First-principles data

gaseous Cr(C2Me2)(CO)3, name: (2-butyne)tricarbonylchromium
functional: ωB97M-V//ωB97X-D3(BJ)
remark: not checked against measurements; a ground state's spin is unsure
adiabatic electron affinity: 1.69 eV

gaseous Ni(Me-amd)2, name: bis(N,N'-dimethylacetamidinato)nickel
functional: B2GP-PLYP-D3(BJ)//ωB97X-D3(BJ)
remark: not checked against measurements
adiabatic electron affinity: 0.63 eV
anion vertical detachment energy: 1.38 eV

gaseous BMe3(SMe2), name: (dimethyl sulfide)trimethylboron
functional: PBE0-D3(BJ)//ωB97X-D3(BJ)
remark: not checked against measurements; the ion is at best metastable; a dipole-bound anion wouldn't show in this basis
adiabatic electron affinity (the anion is in loosely held pieces): -0.15 eV

gaseous Ru(CO)4(NCMe), name: (acetonitrile)tetracarbonylruthenium
functional: B2GP-PLYP-D3(BJ)//ωB97X-D3(BJ)
remark: not checked against measurements; the ion may have a lower form
adiabatic electron affinity (the anion is in loosely held pieces): 1.50 eV

gaseous InMe2(iPr-amd), name: (N,N'-diisopropylacetamidinato)dimethylindium
functional: r2SCAN-D4//ωB97X-D3(BJ)
remark: not checked against measurements; the ion is at best metastable
adiabatic electron affinity (the anion is rearranged): -0.03 eV
anion vertical detachment energy (the anion is rearranged): 1.77 eV

gaseous V(vinyl)3, name: trivinylvanadium
functional: ωB97M-V//ωB97X-D3(BJ)
remark: not checked against measurements
adiabatic electron affinity (the anion is rearranged): 1.22 eV

gaseous Ru(CO)4(PH3), name: tetracarbonyl(phosphine)ruthenium
functional: ωB97M-V//ωB97X-D3(BJ)
remark: not checked against measurements
adiabatic electron affinity (the anion is in loosely held pieces): 0.63 eV
anion vertical detachment energy (the anion is in loosely held pieces): 2.31 eV

gaseous S(NHMe)(NEtMe), name: (ethylmethylamido)(methylamido)sulfur
functional: r2SCAN-D4//ωB97X-D3(BJ)
remark: not checked against measurements; the ion is at best metastable
adiabatic electron affinity (the anion is in loosely held pieces): -0.37 eV
anion vertical detachment energy (the anion is in loosely held pieces): 1.94 eV